Calculated properties

[PBEsol ΔSCF on r2SCAN+rVV10 geometries] aminated (001) surface of monoclinic HfO2 with 3.8 bridging NH2 and 3.8 bridging OH groups per nm², surface Hf atom (bonded to 5 O, and to 2 O of the adsorbate; 1.3 Å below the adsorbate-free surface's top heavy atom) beside reacted CO2 (turned into CH2NO2 (with NH2 from the slab, on Hf)), adsorbate coverage of 0.95 per nm² (remark: its lab check passed, but had no case like this; the surface is metastable, as it has a lower form; other products may be lower; less sure for a transition metal in a compound): Hf 4f7/2 CLS relative to the substrate component = -0.01 eV